| formula | symmetry | system | method | remark | result |
|---|---|---|---|---|---|
| orthorhombic AgCu5Sb2 | Amm2 | - | LAK | doubtful: it includes the strain energy of another functional's geometry | energy of formation 0.12 eV per atom |
| anti-CdI2-type ditungsten carbide | - | (0001) in-plane biaxial strain of +1.6%, no out-of-plane cell relaxation | DFT-PBEsol | - | lowest optical phonon at the zone centre (negative if imaginary) 130.6 cm⁻¹ |
| tetragonal TiSn2 | I4/mcm | - | DFT-PBEsol | - | energy of formation -0.29 eV per atom |
| tetragonal TaTiN2 | P4/mmm | biaxially strained by +2.4% in the (001) plane | DFT (LDA) | - | lowest optical phonon at the zone centre (negative if imaginary) 143.6 cm⁻¹ |
| Ba4TiSnO8 | C2/m | - | WC | - | energy of formation -2.97 eV per atom |
| orthorhombic MgZrO3 (magnesium zirconate) | Amm2 | - | DFT-PBEsol | - | calculated smallest direct gap 2.502 eV |
| orthorhombic Rb2FCl | Pma2 | -0.5% [100] uniaxial strain | DFT-PBE | - | volume 33.0 Å³ per atom |
| CoPtPdNi | Cmmm | +0.5% uniaxial strain along [001] | WC | - | net moment 0.80 μB per atom |
| rhombohedral Nb5C2N3 | R-3m | biaxially strained by +1.2% in the (0001) plane | DFT-PBE | - | density of states within about 0.2 eV of the Fermi level 0.433 states/eV per atom |
| cubic Be4TiV | F-43m | biaxially strained by +0.8% in the (110) plane | DFT-PBEsol | - | volume 10.4 Å³ per atom |
| trigonal GeC (germanium carbide) | P3m1 | biaxially strained by -4.5% in the (0001) plane | DFT-PBEsol | - | static permittivity 10.6 |
| tetragonal ZnGe4S5 | I4/mmm | - | DFT-PBEsol | - | lattice constant a 3.752 Å; lattice constant c 26.22 Å; density 4.644 g/cm³; mean distance to the nearest neighbour 2.515 Å; shortest distance from Ge to its first shell of neighbours 2.508 Å; longest distance from Ge to its first shell of neighbours 2.832 Å |